Compound; Theory; Remark; n(633 nm)
a-Zn0.79Al0.21O1.1; r²SCAN with HSE06's shift; a learned potential made the glass; 1.930
amorphous In65Hf24Zr11 oxide; r²SCAN with HSE06's shift; a learned potential made the glass; 2.095
a-Zn0.7Si0.23Hf0.07O1.3; r²SCAN with HSE06's shift; a learned potential made the glass; 1.820
amorphous Zn49Mg26Al18Ga7 oxide; r²SCAN with HSE06's shift; a learned potential made the glass; 1.851
a-In0.36Zn0.28Ga0.2Sn0.16O1.44; r²SCAN with HSE06's shift; a learned potential made the glass; 2.065
a-Si0.38C0.35O0.1H0.17 (density 1.880 g/cm³); r²SCAN with HSE06's shift; "a learned potential made the glass; this method failed a lab check: refractive index"; 2.009
amorphous Sn68Zn14Hf12Ge6 oxide; r²SCAN with HSE06's shift; a learned potential made the glass; 2.055
amorphous Zn64Ga14Si14Sn8 oxide; r²SCAN with HSE06's shift; a learned potential made the glass; 1.902
a-In0.72Ge0.28O1.64; r²SCAN with HSE06's shift; a learned potential made the glass; 2.022
a-Ga0.39In0.34Sn0.27Ox; r²SCAN with HSE06's shift; a learned potential made the glass; 2.038
a-Zn0.6In0.2Sn0.2Ox; r²SCAN with HSE06's shift; a learned potential made the glass; 2.110
amorphous In47Sn21Zn20Al12 oxide; r²SCAN with HSE06's shift; a learned potential made the glass; 2.051